tetragonal ScHfCu₂ intermetallic (space group P4/mmm) was studied in DFT (r2SCAN), where its energy of formation equals -0.18 eV/atom.